Formula & Symmetry & System & Method & Remark & Result \\
\hline
Co21Sn2B6 & Fm-3m & - & r²SCAN & - & 1D u_rms(Co) at 0 K 0.040 Å; 1D u_rms(Sn) at 0 K 0.035 Å; 1D u_rms(B) at 0 K 0.061 Å \\
MgFeP4O12 & C2/c & at 300 K & r²SCAN+U & - & four-phonon percentage of the total scattering rate of heat-carrying phonons 19; percent of lattice heat conduction due to interband phonon tunneling 16 \\
Ca5SbP2 & I4/mcm & - & r²SCAN+rVV10 & - & me* 0.58 m₀ \\
BaCa2BiAs & P4mm & - & HSE06 + spin-orbit coupling & - & 900 K thermoelectric power (TEP) without doping -591 μV K⁻¹ \\
Y4Cu3Al & Pmm2 & - & r²SCAN & - & energy above the ground-state hull 42 meV/atom; cohesive energy 4.23 eV atom⁻¹; total density of states (TDOS) at EF 0.78 per eV per atom; unrenormalized Sommerfeld coefficient γ0 14.80 mJ/(mol K²) \\
Ti6MnSn2 & P-62m & - & r²SCAN + spin-orbit coupling & - & Mn orbital magnetic moment (spin quantization axis along [120]) 0.005 Bohr magnetons; orbital magnetic moment of manganese with spins along c 0.008 Bohr magnetons \\
ThIrAl & P-62m & point defect V_Th[0], Th-rich & r²SCAN & ends as Al on Th's site beside a vacancy of Al & defect formation enthalpy ΔHf 3.64 eV \\
Ti3Pd2Pt & P4/mmm & - & r²SCAN & - & TN 108 K; Curie–Weiss temperature 231 K; maximum spin-wave velocity 5.9 km s⁻¹ \\
CaFeAuP & P4/nmm & - & r²SCAN + spin-orbit coupling & - & Fe orbital magnetic moment (spin quantization axis along [1 −1 0]) 0.060 Bohr magnetons; orbital magnetic moment of iron with spins along c 0.049 Bohr magnetons \\
ZnH2C4O4 & C2/c & free holes & HSE06 + spin-orbit coupling & - & thermoelectric power at room temperature and a carrier density of 1e+21 cm⁻³ 148 μV K⁻¹ \\
Ca4NiO6 & R-3c & point defect Mn_Ni, in equilibrium with the phases into which the crystal would decompose & r²SCAN with HSE06 band edges & further charges may be stable & ΔHf (EF = E_VBM + Eg/2) 0.16 eV \\
La3Mg3Ir2In & P-62m & - & r²SCAN & - & EFG Vzz (Ir) 19.2 ×10²¹ V/m²; η of the EFG at Ir 0.00; Ir quadrupolar coupling constant CQ (absolute value) 378 MHz; highest ν_NQR(Ir) 189 MHz \\
BaV(PO4)2 & C2/m & - & r²SCAN+U & - & 1D u_rms(Ba) at 298 K 0.102 Å; 1D u_rms(V) at 298 K 0.069 Å; 1D u_rms(P) at 298 K 0.069 Å; 1D u_rms(O) at 298 K 0.098 Å \\
Mn3Co8Si5 & Pm-3m & - & r²SCAN & - & CIE 1976 a* coordinate 4; b* -4; C* (CIELAB color) 6 \\
YFe3Ga2 & P6/mmm & - & r²SCAN + spin-orbit coupling & - & orbital magnetic moment of yttrium with spins along c -0.013 Bohr magnetons; orbital magnetic moment of iron with spins along c 0.052 Bohr magnetons; orbital magnetic moment of gallium with spins along c -0.001 Bohr magnetons; orbital magnetic moment of yttrium with spins along the a axis -0.021 Bohr magnetons; orbital magnetic moment of iron with spins along the a axis 0.067 Bohr magnetons; orbital magnetic moment of gallium with spins along the a axis -0.003 Bohr magnetons \\
ZrMnAl & Imma & - & r²SCAN & - & energy above the ground-state hull 26 meV/atom \\
ZrVSi2O7 & C2 & - & r²SCAN+U & - & 1D u_rms(Zr) at 0 K 0.033 Å; 1D u_rms(V) at 0 K 0.041 Å; 1D u_rms(Si) at 0 K 0.040 Å; 1D u_rms(O) at 0 K 0.057 Å \\
Mg2Rh5B3 & P4/mbm & - & r²SCAN & - & shear modulus μ 51.3 GPa; Ranganathan–Ostoja-Starzewski anisotropy index 6.0 \\
Eu2Mg(BO3)2 & C2/m & - & r²SCAN + spin-orbit coupling & - & magneto-crystalline anisotropy energy density K_MCA 2.53 MJ/m³; magnetic anisotropy ΔE 0.98 meV per magnetic atom; anisotropy field 4.8 T; hardness parameter κ 1.35; theoretical limit of the magnetic energy product (BH)_max 346 kJ/m³ \\
SrLaIr4Ge4 & P4/mmm & 193Ir Mössbauer spectrum & r²SCAN & - & QS(Ir) -0.30 mm/s; EFG Vzz (Ir) -1.87 ×10²¹ V/m²; η of the EFG at Ir 0.54 \\
Ag5AuIn2 & Pbam & 197Au nuclear gamma resonance (NGR) spectrum & r²SCAN & - & QS(Au) -0.80 mm/s; EFG Vzz (Au) -6.97 ×10²¹ V/m²; η of the EFG at Au 0.72 \\
Ca2CoCuN & P4/mmm & - & r²SCAN + spin-orbit coupling & - & magneto-crystalline anisotropy energy density K_MCA -0.38 MJ/m³; magnetic anisotropy ΔE -0.21 meV per magnetic atom \\
Hf2Co3Cu4 & Fmmm & - & r²SCAN + spin-orbit coupling & - & magneto-crystalline anisotropy energy density K_MCA 0.53 MJ/m³; magnetic anisotropy ΔE 0.13 meV per magnetic atom; anisotropy field 3.8 T; hardness parameter κ 2.34; theoretical limit of the magnetic energy product (BH)_max 24 kJ/m³ \\
Sr2MgSbAs & Cmc2_1 & n-type conduction & HSE06 + spin-orbit coupling & - & highest power factor normalised by the relaxation time at 900 K with a Seebeck coefficient of magnitude no less than 100 microvolts per K 28 ×10¹⁰ W/(m K² s) \\